Simulation summary

crystal	space group	case	functional	remark	result
monoclinic hafnium dioxide	#14	As incorporated on the Hf sublattice ($\mathrm{As_{Hf}}$), spin magnetic moments of 0 and 1 μB in charge states +1 and 0, respectively	r²SCAN	one charge is never the lowest (negative U); such energies were too low in their lab check	vertical PL energy, conduction band electron captured by the defect at q = +1 0.63 eV; vertical optical ionization energy, electron to the conduction band, initial charge state 0 4.39 eV
β-trisilicon tetranitride	-	Re incorporated on the Si sublattice ($\mathrm{Re_{Si}}$), spin magnetic moments of 0 and 1 μB in charge states -1 and -2, respectively, metastable in charge state -2	DD-r²SCAN	one charge is never the lowest (negative U); such values missed their lab check	vertical PL energy, conduction band electron captured by the defect at q = -1 0.56 eV; vertical optical ionization energy, electron to the conduction band, initial charge state -2 2.42 eV; vertical PL energy, valence band hole captured by the defect at q = -2 4.54 eV; E$_{opt}$ (vertical), hole photoionization to the valence band from charge -1 6.39 eV
diamond cubic Si	Fd-3m	interstitial Y, net spin 2 μB at charge +1 and 3 μB at charge 0	r²SCAN	the spin is unsure; such energies were too low in their lab check	vertical PL energy, conduction band electron captured by the defect at q = +1 0.12 eV; vertical optical ionization energy, electron to the conduction band, initial charge state 0 0.21 eV; vertical PL energy, valence band hole captured by the defect at q = 0 0.56 eV; E$_{opt}$ (vertical), hole photoionization to the valence band from charge +1 0.65 eV
GaN (gallium mononitride)	-	Cd incorporated on the Ga sublattice ($\mathrm{Cd_{Ga}}$), spin magnetic moments of 1 and 0 μB in charge states 0 and -1, respectively	HSE06	such energies were too low in their lab check	vertical PL energy, conduction band electron captured by the defect at q = 0 2.31 eV; E$_{opt}$ (vertical), hole photoionization to the valence band from charge 0 0.90 eV
monoclinic gallia	-	Cu incorporated on the Ga sublattice ($\mathrm{Cu_{Ga}}$), Ga site, CN = 6 (O), d$_{avg}$ = 2.00 Å, M = 3 μB (q = +1), 2 μB (q = 0)	HSE06	such energies were too low in their lab check	vertical PL energy, conduction band electron captured by the defect at q = +1 2.63 eV
GaAs (gallium monoarsenide)	-	vacant Ga site ($\mathrm{Va_{Ga}}$), spin magnetic moments of 2 and 1 μB in charge states -1 and -2, respectively	r²SCAN	such energies were too low in their lab check	vertical PL energy, conduction band electron captured by the defect at q = -1 0.48 eV; vertical optical ionization energy, electron to the conduction band, initial charge state -2 0.66 eV; vertical PL energy, valence band hole captured by the defect at q = -2 0.30 eV; E$_{opt}$ (vertical), hole photoionization to the valence band from charge -1 0.48 eV
alpha-quartz silicon(IV) oxide	#154	B–H defect pair ($\mathrm{B_{Si}}$–$\mathrm{H_{i}}$), spin magnetic moments of 1 and 0 μB in charge states +1 and 0, respectively	DD-r²SCAN	such values missed their lab check	vertical PL energy, conduction band electron captured by the defect at q = +1 6.50 eV; vertical optical ionization energy, electron to the conduction band, initial charge state 0 10.54 eV; E$_{opt}$ (vertical), hole photoionization to the valence band from charge +1 4.08 eV
4H-carborundum	-	Au interstitial defect ($\mathrm{Au_{i}}$), spin magnetic moments of 1 and 0 μB in charge states 0 and -1, respectively, metastable in charge state 0	r²SCAN	one charge is never the lowest (negative U); such energies were too low in their lab check	vertical PL energy, conduction band electron captured by the defect at q = 0 0.36 eV; vertical optical ionization energy, electron to the conduction band, initial charge state -1 1.23 eV; vertical PL energy, valence band hole captured by the defect at q = -1 1.37 eV; E$_{opt}$ (vertical), hole photoionization to the valence band from charge 0 2.25 eV
α-aluminium oxide	#167	Cd incorporated on the Al sublattice ($\mathrm{Cd_{Al}}$), spin magnetic moments of 2 and 1 μB in charge states +1 and 0, respectively	HISS	such values missed their lab check	vertical PL energy, conduction band electron captured by the defect at q = +1 7.25 eV; vertical optical ionization energy, electron to the conduction band, initial charge state 0 9.21 eV; vertical PL energy, valence band hole captured by the defect at q = 0 0.23 eV; E$_{opt}$ (vertical), hole photoionization to the valence band from charge +1 2.20 eV
bixbyite indium sesquioxide	-	Cr incorporated on the In sublattice ($\mathrm{Cr_{In}}$), In site, CN = 6 (O), d$_{avg}$ = 2.19 Å, M = 1 μB (q = +2), 2 μB (q = +1)	HISS	such values missed their lab check	vertical PL energy, conduction band electron captured by the defect at q = +2 1.44 eV
InGaZnO$_4$ (indium gallium zinc oxide)	#10	W incorporated on the Ga sublattice ($\mathrm{W_{Ga}}$), ordered-cation model, N↑ − N↓ equivalent to 0 μB at q = +3 and 1 μB at q = +2	DD-r²SCAN	such values missed their lab check	vertical PL energy, conduction band electron captured by the defect at q = +3 0.27 eV; vertical optical ionization energy, electron to the conduction band, initial charge state +2 2.55 eV; vertical PL energy, valence band hole captured by the defect at q = +2 1.54 eV; E$_{opt}$ (vertical), hole photoionization to the valence band from charge +3 3.82 eV
zinc blende Si$_{0.5}$Ge$_{0.5}$	#216	Mn incorporated on the Si sublattice ($\mathrm{Mn_{Si}}$), ordered alloy, total magnetic moment 2 μB for q = +1 and 3 μB for q = 0	HSE06	may be a broken-symmetry spin state; such energies were too low in their lab check	vertical PL energy, conduction band electron captured by the defect at q = +1 0.94 eV; vertical optical ionization energy, electron to the conduction band, initial charge state 0 1.09 eV; E$_{opt}$ (vertical), hole photoionization to the valence band from charge +1 0.15 eV
C (carbon)	#227	substitutional Mo ($\mathrm{Mo_{C}}$), spin magnetic moments of 1 and 2 μB in charge states +1 and 0, respectively	HISS	such values missed their lab check	vertical PL energy, conduction band electron captured by the defect at q = +1 4.86 eV; vertical optical ionization energy, electron to the conduction band, initial charge state 0 5.03 eV; vertical PL energy, valence band hole captured by the defect at q = 0 0.98 eV; E$_{opt}$ (vertical), hole photoionization to the valence band from charge +1 1.16 eV
monoclinic zirconium oxide	-	Co incorporated on the Zr sublattice ($\mathrm{Co_{Zr}}$), spin magnetic moments of 5 and 4 μB in charge states 0 and -1, respectively	DD-r²SCAN	such values missed their lab check	vertical PL energy, conduction band electron captured by the defect at q = 0 3.30 eV
diamond-cubic Ge	Fd-3m	interstitial Ti, net spin 2 μB at charge +2 and 3 μB at charge +1	HSE06	such energies were too low in their lab check	vertical PL energy, conduction band electron captured by the defect at q = +2 0.60 eV; vertical optical ionization energy, electron to the conduction band, initial charge state +1 0.71 eV; vertical PL energy, valence band hole captured by the defect at q = +1 0.08 eV; E$_{opt}$ (vertical), hole photoionization to the valence band from charge +2 0.19 eV
HfSiO$_4$ (hafnium(IV) silicate)	#141	vacant Hf site ($\mathrm{Va_{Hf}}$), spin magnetic moments of 2 and 1 μB in charge states +2 and +1, respectively, metastable in charge state +1	HISS	such values missed their lab check	vertical PL energy, conduction band electron captured by the defect at q = +2 5.18 eV; E$_{opt}$ (vertical), hole photoionization to the valence band from charge +2 3.02 eV
HfZrO4	Pc	Cu on Hf's site, net spin 4 μB at charge +1 and 3 μB at charge 0	DD-r²SCAN	one charge is never the lowest (negative U); the same atoms are lower as another defect; the spin is unsure; such values missed their lab check	vertical PL energy, conduction band electron captured by the defect at q = +1 4.40 eV